PBEsol gives a (100) slab of LaAu6 in C2/c (7.7 Å film) a surface energy σ of 1.10 J/m².